Simulation summary

## europium(II) molybdate (EuMoO$_{4}$) in I4$_{1}$/a
r2SCAN results
density: 6.22 g/cc
ΔE vs. competing phases: -124 meV/atom
crystal binding energy relative to isolated atoms: 5.97 eV/atom
Fermi-level density of states: 0.23 per eV per atom

## Ti$_{7}$C$_{2}$O$_{3}$N$_{2}$ in R-3m
r2SCAN results
enthalpy of formation: -2.05 eV/atom